Simulation summary

## splitting of a free IrO2I2 molecule into neutral IrOI2 and O fragments
r²SCAN-D4//ωB97X-D3(BJ) results
remark: not checked against measurements
bond dissociation energy D_0: 3.87 eV

## gas-phase dissociation Ti(MeCp)Br3 → TiBr3 + MeCp
B2GP-PLYP-D3(BJ)//ωB97X-D3(BJ) results
remark: not checked against measurements
bond dissociation energy D_0: 3.71 eV

## gas-phase dissociation InMe(NiPr2) → InMe + NiPr2
ωB97M-V//ωB97X-D3(BJ) results
remark: not checked against measurements
bond dissociation energy D_0: 1.03 eV

## gas-phase dissociation Sb(vinyl)2 → Sb(vinyl) + C2H3
B2GP-PLYP-D3(BJ)//ωB97X-D3(BJ) results
remark: not checked against measurements
bond dissociation energy D_0: 2.70 eV

## splitting of a free CrOCl molecule into neutral CrO and Cl fragments
PBE0-D3(BJ)//ωB97X-D3(BJ) results
remark: not checked against measurements
bond dissociation energy D_0: 4.25 eV

## reaction CoBr(CO)(g) → CoBr(g) + CO(g)
PBE0-D3(BJ)//ωB97X-D3(BJ) results
remark: not checked against measurements
bond dissociation energy D_0: 1.90 eV

## splitting of a free InH2(NH3) molecule into neutral InH(NH3) and H fragments
CCSD(T)//ωB97X-D3(BJ) results
remark: not checked against measurements
bond dissociation energy D_0: 1.61 eV

## gas-phase dissociation Zn(OH)(dmap) → Zn(dmap) + OH, dmap: 1-dimethylamino-2-propoxo
PBE0-D3(BJ)//ωB97X-D3(BJ) results
remark: not checked against measurements
bond dissociation energy D_0: 4.18 eV

## splitting of a free CrCl3 molecule into neutral CrCl2 and Cl fragments
CCSD(T)//ωB97X-D3(BJ) results
remark: not checked against measurements; some of this molecule's thresholds have a large triples correction
bond dissociation energy D_0: 2.93 eV

## the gas-phase dissociation GaMe(OH2) → Ga(OH2) + CH3
PBE0-D3(BJ)//ωB97X-D3(BJ) results
remark: not checked against measurements
bond dissociation energy D_0: 2.59 eV

## splitting of a free HfHF3 molecule into neutral HfF3 and H fragments
B2GP-PLYP-D3(BJ)//ωB97X-D3(BJ) results
remark: not checked against measurements
bond dissociation energy D_0: 3.32 eV

## gas-phase dissociation Si(OH)2(OMe)2 → Si(OH)2(OMe) + OCH3
PBE0-D3(BJ)//ωB97X-D3(BJ) results
remark: not checked against measurements
bond dissociation energy D_0: 5.00 eV